First-principles data

[DFT-HSE06] monoclinic Mg2Hg2PbGe3As8 [C2, no. 5] (remark: doubtful: it includes the strain energy of another functional's geometry): mixing energy relative to MgHgPb2As4 and MgHgGe2As4 in the I-4 structure = 11.45 meV per atom